DFT results

ordered GaTe0.5Se0.5, sheet by r²SCAN -> lowest zone-centre optic mode frequency (negative when imaginary) 45.77 cm^-1
1T-hafnium(IV) sulfide by PET-MAD-S 1.6+D3(BJ) (machine-learned potential) -> lowest zone-centre optic mode frequency (negative when imaginary) 170.8 cm^-1